First-principles data

According to r2SCAN meta-GGA, Mg2NiGa8 (P4/mmm) has an average Bader volume per Mg atom of 6.0 Å³, an average Bader volume per Ni atom of 14.1 Å³ and an average Bader volume per Ga atom of 19.8 Å³.